r2SCAN-L predicts that Ag2AlBSe4 [I-4] (remark: doubtful: it includes the strain energy of another functional's geometry) has an energy of formation of -0.39 eV per atom.

PET-MAD-S 1.6 (machine-learned potential) gives NbWGe2Si2 [C2/m] an energy of formation of -0.19 eV per atom.

PET-MAD-S 1.6 (machine-learned potential) predicts that Al5B2P2Sb5 [R3m] has an energy of formation of 0.02 eV per atom.

PBEsol predicts that Ga2Sb [P6_3/mmc] has an energy of formation of 0.05 eV per atom.

TM gives Ca2RhNi2 [Immm] (remark: doubtful: it includes the strain energy of another functional's geometry) an energy of formation of -0.12 eV per atom.

HSE06 predicts that MnCoAl [P4/nmm] (remark: doubtful) has an energy of formation of -0.20 eV per atom.

RPA@r2SCAN predicts that AlBAs2 [Pmn2_1] has an energy of formation of -0.20 eV per atom.

r²SCAN predicts that Mg3Cu2Ag3 [P-62m] has an energy of formation of -0.07 eV per atom.

LDA predicts that Rb2BiSbO4 [C2] has an energy of formation of -1.50 eV per atom.

PBEsol gives Ti2MoSn [P4/mmm] an energy of formation of -0.37 eV per atom.

PBEsol predicts that InSnP [F-43m] has an energy of formation of 0.36 eV per atom.

PET-MAD-S 1.6+D3(BJ) (machine-learned potential) predicts that Si3H12GaN [R3m] has an energy of formation of -0.03 eV per atom.